Simulation summary

In2SeS, sheet, +1% uniaxial strain in its plane, at right angles to a shortest lattice vector by PBE0@PBE -> theoretical lowest direct band-gap energy E_dir 3.280 eV
tetragonal InGa2PBi2 (I-4m2), -1.5% biaxial strain in the (001) plane by DFT (PBEsol) -> out-of-plane strain normal to (001) 1.670 %